{"formula": "C4H14Cl2N2OV", "sg": "C2/c", "xc": "r²SCAN+rVV10", "calculated smallest valence-to-conduction band separation at the same k-point [eV]": 2.29}
{"formula": "FrSb2", "sg": "C2/m", "xc": "r²SCAN+rVV10", "mean Bader atomic volume of francium [Å³]": 46.1, "mean Bader atomic volume of antimony [Å³]": 43.6}
{"formula": "La3Ni3Si2", "sg": "Pnma", "xc": "r2SCAN meta-GGA", "silicon 3p occupation number per atom": 3.0, "occupied Si 3p band center relative to the Fermi level [eV]": -3.06}
{"formula": "AgAu2Sn4", "sg": "C2/m", "xc": "r2SCAN meta-GGA", "density of states at the Fermi level with spin-orbit coupling [per eV per atom]": 0.35}
{"formula": "Na3Mn2ZrSe6", "sg": "C2/m", "xc": "r2SCAN meta-GGA", "Mn magnetic moment [μ_B]": 4.22, "Zr magnetic moment [μ_B]": 0.06}
{"formula": "BaMg2Al2", "sg": "I4/mmm", "xc": "r2SCAN meta-GGA", "plasma energy ħω_p [eV]": 4.54, "Fermi-surface rms average of v_F [×10⁵ m/s]": 6.88, "ρ·λ [×10⁻¹⁶ Ω m²]": 16.9, "smallest principal plasma frequency [eV]": 4.09, "largest principal value of ω_p [eV]": 5.33, "ρλ along the most favorable axis [×10⁻¹⁶ Ω m²]": 13.3}
{"formula": "C13H13FN2OS", "sg": "P-1", "xc": "r²SCAN+rVV10 shifted to the HSE06 gap", "static index of refraction (electronic only)": 1.77, "ε_∞": 3.14, "RI at 589 nm": 1.84, "long-wavelength refractive-index anisotropy": 0.295, "optical anisotropy Δn (589 nm)": 0.384, "V-number": 13}
{"formula": "FrMo(SO4)2", "sg": "P-3", "xc": "r²SCAN+U", "electric field gradient V_zz at Fr [×10²¹ V/m²]": 10.2, "quadrupole asymmetry parameter for francium": 0.00, "electric field gradient V_zz at Mo [×10²¹ V/m²]": -1.61, "quadrupole asymmetry parameter for molybdenum": 0.00, "absolute value of the nuclear quadrupole coupling constant of molybdenum [MHz]": 0.857, "highest zero-field quadrupole resonance frequency of the Mo nuclei [MHz]": 0.257}